formula; case; method; remark; result
amorphous SiOCN with 11 at.% H (Si₄₀O₄₀N₁₈C₁₀H₁₄ model); reaction Si-C + HCl → Si-Cl + H-C of one molecule with one Si-C bond, a single typical 1.88 Å bond between the attacked Si (bound to 2 O, 2 C) and the leaving C (bound to 2 H, 2 Si, angles to the bond 106°, 107°, 120°); r2SCAN+rVV10; "this method missed its lab check on reaction energies; the glass is a bond-switching model"; "free energy of reaction (each gas at 1 bar, 25 °C) 0.50 eV; free energy of reaction (each gas at 1 bar, 400 °C) 1.06 eV; free energy of reaction (each gas at 1 bar, 900 °C) 1.78 eV"
reaction Mo((CH3)3CN)2Cl2* → Mo(CH3C(CH2)(CH3)N)((CH3)3CN)Cl2* + H* on Mo(110) precovered with 2.3 (CH3)3CN per nm²; surface cell area 1.75 nm²; harmonic transition-state theory on optB88-vdW//rev-vdW-DF2; "the same calculation in rev-vdW-DF2 missed its lab check on clean surfaces' barriers; it may split as it lands; may be too fast, as any rise to the separated fragments isn't counted"; "log10 of the forward rate constant in s⁻¹ (200 °C) 6.8; log10 of the forward rate constant in s⁻¹ (300 °C) 8.0; log10 of the forward rate constant in s⁻¹ (400 °C) 8.8"